Compound & Space group & Theory & Net moment [μB/atom] \\
\hline
Cs₃RbCo₂O₅ & C2/c, No. 15 & r2SCAN meta-GGA & 0.0 \\
spinel-type Fe₂AlO₄ & - & MS2 & 1.3 \\